RPBE//rev-vdW-DF2 run on NO adsorbed on the Ru(0001) surface with 2.5 preadsorbed acetylacetonate ligands per nm², 1.59 nm² cell, acac: acetylacetonate (remark: the same calculation in rev-vdW-DF2 missed its lab check on clean surfaces) finished: adsorption energy E_ads (negative = bound) = -1.90 eV
optB88-vdW//rev-vdW-DF2 run on loss of one F atom from adsorbed SiHF₂ to the Ir(100) surface, leaving SiHF* and F* (remark: the same calculation in rev-vdW-DF2 missed its lab check; only an estimate, as no saddle converged; further bonds break past the saddle) finished: intrinsic activation energy of the surface step, from the adsorbed reactant = 0.77 eV
DFT (PBEsol) run on non-crystalline Ru₃₆Al₂₄O₄₀, melt-and-quench method (remark: its elements have begun to separate, so it may depend on the cell's size; a learned potential made the glass) finished: mass density (ρm) = 6.52 g/cm^3
a mean-field microkinetic model on RPBE//rev-vdW-DF2 (worse than guessing on published processes) run on thermal ALD of Cu on Cu(111) from Cu(P(CH3)3)(acac), then AlH3(N(CH3)3), doses: 10 Pa for 2 s then 100 Pa for 10 s, with 5 s purges, acac: acetylacetonate (remark: this model missed its lab check; the model has no sink for the precursor's carbon, so any that stays limits growth; the cycles deposit an excess of the co-reactant's metal, with solid Cu9Al4 favoured; the co-reactant alone keeps depositing its own metal) finished: net Cu GPC at 100 °C = 0.00 atoms/nm², net Cu GPC at 200 °C = 0.00 atoms/nm², net Cu GPC at 300 °C = 0.00 atoms/nm², net Cu GPC at 400 °C = 0.00 atoms/nm²
r2SCAN+rVV10 run on Sn-alloyed polar Pca2₁ Hf₀.₅Zr₀.₅O₂ with Sn on 6.25% of cation sites, epitaxially strained to the (001) plane of the polar phase at 0% biaxial strain, in its own lowest-energy orientation, single Hf₁₅Zr₁₅Sn₂O₆₄ SQS (remark: not checked against measurements) finished: pseudocubic short-axis length = 5.036 Å, pseudocubic lattice parameter bpc, with apc ≤ bpc ≤ cpc = 5.065 Å, longest pseudocubic lattice constant = 5.255 Å
LAK on r2SCAN geometries run on amorphous indium gallium zinc oxide with an atomic ratio of In:Ga:Zn = 1:3:6, O atom (bonded to 2 Ga and 1 Zn; 2.72 Å from the defect) at an O vacancy holding one H (charge -1; as H on metal; the missing O was bonded to 1 Ga and 3 Zn; nearest metals Ga at 1.8 Å, Zn at 2.0 Å, Zn at 2.0 Å, Zn at 2.6 Å and In at 3.3 Å) (remark: such values missed their lab check; a learned potential made the glass; it may ionize in a larger cell; metals trap two of the electrons, and in HSE06 such forms are almost never as stable as charge +1) finished: ¹⁷O quadrupolar coupling constant C_Q = 4.03 MHz
ωB97M-V//ωB97X-D3(BJ) run on gaseous SeH(NiPr2), name: (diisopropylamido)hydridoselenium (remark: not checked against measurements) finished: vertical IE = 8.19 eV, adiabatic electron affinity (AEA) with the anion as a loose complex of fragments = 0.63 eV, VDE of the anion (dissociated into weakly bound fragments) = 2.46 eV
PBE0-D3(BJ)//ωB97X-D3(BJ) run on encounter complex in the gas-phase protolytic reaction of Ta(OH)₂F₃ with H₂O yielding Ta(OH)₃F₂ and HF, S = 0 (remark: not checked against measurements) finished: enthalpy relative to the separated reactants at 298 K = -65.5 kJ mol⁻¹
hybrid DFT (HSE06) run on gallium vacancy near the interface of SiO₂ with the (1-100) surface of GaN, 0.6 Å deep in GaN from interface 2, site coordinated by 3 N and 1 O (remark: one site in one model; one charge is only metastable; includes a wider rearrangement of the stack; not converged with the cell's size; this method missed its lab check; includes rebonding) finished: defect transition level above the valence band of GaN for charge -1 → 0, without lattice relaxation after the transition = 2.18 eV, E_relax after vertical transition (-1 → 0) = 1.18 eV, configuration coordinate displacement ΔQ for the 0/-1 transition = 3.4 amu^½ Å
DFT (PBEsol) run on β-Si₃N₄(0001) with 6.0 NH₂/nm² and 6.0 NH/nm², band of the antisymmetric Mo-F stretch of F bonded to Mo (mixed with the torsion of NH2 bonded to Si; one mode per cell) at the reacting site after the step N-MoF5* + NH3 → N-MoF4(NH2)* + HF (earlier: MoF6 binds at N-H and loses F as HF; one surface proton had also moved), cell area 1.5 nm² (remark: not checked against measurements; the product may have lower forms; less sure, as it couples to atoms that were held) finished: IR intensity per cell from the dynamic dipole normal to the surface = 1.5 km/mol
r2SCAN ΔSCF run on amorphous In-Ga-Zn oxide (In:Ga:Zn = 4:1:1), O atom (neighbours In at 2.03 Å (which has 5 O), In at 2.11 Å (5 O), In at 2.19 Å (4 O); 2.59 Å from the defect) at an O vacancy (charge +2; the missing O was bonded to 3 In; nearest metals In at 2.3 Å, In at 2.5 Å, In at 2.8 Å, In at 3.0 Å and In at 3.1 Å) (remark: not checked against measurements; a learned potential made the glass; without the cell's charged background, about 0.2 eV higher per unit of positive charge) finished: O 1s binding energy relative to the average for oxygen in the defect-free film = -0.31 eV
DFT (r2SCAN) run on non-crystalline In-Zn oxide of metal composition In:Zn = 1:2, Zn atom (bonded to 4 O; 2.15 Å from the defect) at an O vacancy (charge +2; the missing O was bonded to 2 In and 2 Zn; nearest metals Zn at 2.2 Å, Zn at 2.7 Å, In at 2.8 Å, In at 3.0 Å and Zn at 3.1 Å) (remark: not checked against measurements; a learned potential made the glass; without the cell's charged background, about 0.2 eV higher per unit of positive charge; with the core hole its sign may differ) finished: ΔEB(Zn 1s, initial state) with respect to the pristine-film Zn average = 0.34 eV, defect-induced initial-state shift in the Zn 1s binding energy of the same atom = 0.23 eV